compound  space group  system  functional  remark  surface energy [J m-2]  measured
PtNiGeSi  Pmn21  (100) surface, 7.1 Å film  SevenNet-0 (machine-learned potential)  -  0.97  -
gallium mononitride  -  (10-10) face, 8.4-Å-thick slab  PBE+D3(BJ)  doubtful: it includes the strain energy of another functional's geometry  1.88  -
MoCrSiGe  P21  (001) surface, 9.7 Å film  DFT (PBE)  -  2.22  -
orthorhombic hafnium(IV) silicate  Cmmm, No. 65  (010) face, 6.5-Å-thick slab  DFT (LDA)  doubtful: it includes the strain energy of another functional's geometry  1.42  -
monoclinic Ru2GeSi  P21, No. 4  (100) face, 14.4-Å-thick slab  DFT (r2SCAN)  -  1.94  -
ScInN2  P4/mmm  (110) surface, 9.1 Å film  DFT (r2SCAN)  doubtful: it includes the strain energy of another functional's geometry  1.08  -
rhombohedral Mg4CdSe5  R3m, No. 160  (11-20) face, 4.3-Å-thick slab  AM05  doubtful: it includes the strain energy of another functional's geometry  0.39  -
brizziite (sodium metaantimonate)  -  (11-20) face, 10.7-Å-thick slab  optB88-vdW  doubtful: it includes the strain energy of another functional's geometry  1.13  -
hexagonal Nb2CN  P-6m2, No. 187  (11-20) face, 8.9-Å-thick slab  PET-OMAD-S (machine-learned potential)  -  2.72  -
GaAlAsSb  P3m1  (11-20) surface, 8.4 Å film  DFT (r2SCAN)  -  0.56  -
tetragonal niobium monophosphide  I41md, No. 109  (110) face, 3.5-Å-thick slab  DFT (PBE)  -  2.08  -
rhombohedral NaMoO2  R-3m, No. 166  (11-20) face, 5.6-Å-thick slab  DFT (LDA)  doubtful: it includes the strain energy of another functional's geometry  1.32  -
orthorhombic NbMo  Cmmm, No. 65  (100) face, 6.5-Å-thick slab  DFT (PBEsol)  doubtful: it includes the strain energy of another functional's geometry  3.46  -
B1 magnesium selenide  -  (110) face, 9.7-Å-thick slab  r²SCAN+D3(BJ)  -  1.05  -
tetragonal TaRe2  I4/mmm, No. 139  (110) face, 11.1-Å-thick slab  PET-MAD-S 1.6 (machine-learned potential)  -  2.84  -
monoclinic In2Al2PAs3  Cm, No. 8  (010) face, 6.1-Å-thick slab  DFT (LDA)  -  0.80  -
tetragonal hafnium silicon selenide  P4/nmm, No. 129  (100) face, 5.3-Å-thick slab  DFT (PBE)  -  1.80  -
rutile (titanium(IV) oxide)  -  (100) face, 11.5-Å-thick slab  PW91  doubtful: it includes the strain energy of another functional's geometry  0.67  TiO2 (rutile, P42/mnm): mean surface energy = 2.2 J/m² (calorimetry)
chalcopyrite AgGaSe2  I-42d  (110) surface, 4.2 Å film  SevenNet-0 (machine-learned potential)  -  0.21  -
titanium(III) nitride  -  (110) face, 9.0-Å-thick slab  WC  doubtful: it includes the strain energy of another functional's geometry  2.90  -
monoclinic PdNiGeSi  P21/m, No. 11  (010) face, 5.2-Å-thick slab  DFT (PBEsol)  -  1.59  -
rock-salt CaS  Fm-3m  (001) surface, 11.3 Å film  DFT (PBE)  doubtful: it includes the strain energy of another functional's geometry  0.40  -
ZrTiN2  R-3m  (10-10) surface, 3.6 Å film  DFT (LDA)  -  3.10  -
orthorhombic Sc3InAlN5  Imm2, No. 44  (010) face, 4.5-Å-thick slab  DFT (r2SCAN)  -  1.10  -